Calculated properties

* cubic Cu3TaTe2Se2 in F-43m, temperature: 300: Boltzmann equation in PET-MAD, on a structure that the potential relaxed and DFT didn't off-diagonal share of the lattice thermal conductivity at 300 K in an MLIP-based BTE calculation 2.30 %, relative contribution of four-phonon processes to the scattering of heat-carrying modes at 300 K, from the Boltzmann transport equation with a machine-learned potential 10.0 %, phonon MFP at 50% of cumulative κL at 300 K from the Boltzmann transport equation with an MLIP 129.7 nm, lattice thermal conductivity along the a axis at 300 K from the Boltzmann transport equation with a machine learning interatomic potential 4.54 W/m·K, bb component of the lattice thermal conductivity tensor at 300 K (BTE with MLIP force constants) 4.54 W/m·K, c-axis phonon thermal conductivity κph at T = 300 K (Boltzmann transport equation, MLFF) 4.54 W/m·K
* monoclinic Sr2MnWO6 in P21/c: r²SCAN magnetic moment 0.00 Bohr magnetons per atom
* trigonal GaSiSe in P-3m1, temperature: 300: r2SCAN+D4 lattice thermal conductivity along [001] at 300 K obtained by solving the BTE with r2SCAN force constants 1.75 W/m·K
* trigonal Hg2AsF6 in P321: r2SCAN+rVV10 shear modulus G 4 GPa, E-modulus 11 GPa
* orthorhombic AlAsTe in Pnma: r2SCAN+rVV10 crystal density 4.52 g/cc, cohesive energy of the solid 3.46 eV/atom
* monoclinic LiMg2InSb4 in Pc, temperature: 300: r²SCAN largest eigenvalue of κ_lat (r2SCAN, phonon BTE, T = 300 K) 2.31 W/m·K, Tr(κL)/3 of the isotopically pure material at 300 K (BTE, r2SCAN functional) 1.72 W/m·K, four-phonon scattering rate of heat-carrying phonons normalized to their total rate at 300 K (Boltzmann equation, r2SCAN functional) 8.8 %, cutoff MFP giving half of the total lattice thermal conductivity at 300 K by the BTE with the r2SCAN meta-GGA 71.0 nm, κL along a at 300 K (BTE, r2SCAN) 2.30 W/m·K, lattice thermal conductivity along the b axis at 300 K (BTE, r2SCAN) 1.31 W/m·K
* orthorhombic AgInGa in Fmmm: r²SCAN mean atomic volume 20.4 A^3/atom
* cubic Mg2GeO4 (magnesium orthogermanate) in Fd-3m: r²SCAN Debye velocity vD 5.52 km/s, highest acoustic velocity v_max over all propagation directions 8.87 km/s, speed of the slowest acoustic mode in its slowest direction 4.48 km/s, acoustic impedance Z (polycrystal) 37.6 MRayl, Cahill's glass limit of the phonon thermal conductivity at 300 K 1.57 W/m·K
* hexagonal LiBaC12 in P6/mmm: r²SCAN magnetic moment 0.00 Bohr magnetons per atom
* hexagonal V2CSb in P63/mmc: r²SCAN charge-current spin polarization Pj (majority spin positive) 0.00 %, minimum plasma energy ħω_p over all directions 3.18 eV, intraband plasma frequency maximised over crystal directions 3.51 eV, ρ0λ 17.3 10⁻¹⁶ Ω m², resistivity × electron MFP, best axis 15.6 10⁻¹⁶ Ω m², ρλ figure of merit along the least favorable axis 22.2 10⁻¹⁶ Ω m²
* rhombohedral GdAu3O6 in R-3: r²SCAN mean atomic volume 14.2 A^3/atom
* CuAl2-type dimolybdenum boride: r²SCAN crystal density 9.24 g/cc, signed distance to the hull of all other phases (positive above) 21 meV atom⁻¹, cohesive energy of the solid 6.13 eV/atom, total density of states (TDOS) at EF 0.66 per eV per atom [observed: density = 9.26 g/cm³ (tetragonal)]
* tetragonal SrCa2PbSe3S in P4/mmm: r²SCAN shear modulus G 32 GPa, E-modulus 79 GPa
* rhombohedral BaYb3O4 in R-3m: r²SCAN (remark: the magnetic order is undecided) maximum local magnetic moment 0.21 μ_B, saturation magnetic polarisation Js 0.00 T, absolute spin polarisation at the Fermi level 0.00 %, energetic preference for ferromagnetism over the lowest-lying alternative ordering -1 meV per magnetic atom
* tetragonal AlTi3V2N3 in P4/mmm, (001) surface plane: r²SCAN surface energy γ 1.60 J m⁻²
* orthorhombic La13Bi11O24Se12 in Amm2, gap: HSE06, wavelength: 633, pitch: 285, height: 316: Meep, on r2SCAN with the gap of HSE06 efficiency η of a metalens zone (λ = 633 nm) 71 %
* orthorhombic Cu2Au in Cmmm: r²SCAN magnetic moment 0.00 Bohr magnetons per atom
* rhombohedral MgSc3CrZr3N8 in R-3m: r²SCAN calculated bandgap 0.00 eV
* orthorhombic CsAg2TaTe4 in Ama2: HSE06 calculated bandgap 2.01 eV
* W2IrB6 in Cmcm, (310) surface: r²SCAN work function 4.74 eV
* CaLa3Rh4O14 in Pmma: r²SCAN mean atomic volume 12.7 A^3/atom
* RbSc2F7 in Cmmm, (110) surface: r²SCAN surface energy γ 0.37 J m⁻²
* Y2GaAl5 in Amm2: phonons alone in PBEsol, at 300 K electron MFP at 300 K 10.2 nm
* monoclinic SiO2 (silica) in Cc: r2SCAN, of the electrons alone, at long wavelengths birefringence 0.001 [observed: size of the birefringence = 0.004 (tridymite (monoclinic), at 589 nm)]